Simulation summary

Si(100)-2×1:H, with a single H on every dimer atom, acetylacetone (enol) adsorbed, 1.18 nm² cell
functional: r²SCAN+rVV10
shortest distance from the molecule's O to the surface's Si: 3.26 Å

amorphous Si$_{3}$N$_{4}$, surface groups: 4.3 NH$_{2}$/nm² + 4.3 NH/nm², dicarbonyl(methylcyclopentadienyl)(nitrosyl)molybdenum adsorbed on a full inhibitor layer of acetic acid (bound by AcOH + NH2* → C2H3O2* + NH3; 4.3 per nm²), less one molecule per cell,, 1.16 nm² cell
functional: r²SCAN+rVV10
remark: one patch of a glass that a learned potential made; the slab has a lower form
shortest distance from the molecule's O to the surface's Si: 2.90 Å
height of the precursor's Mo above the undisturbed layer's top heavy atom: 1.0 Å
net Bader charge of the adsorbed molecule: -0.01 e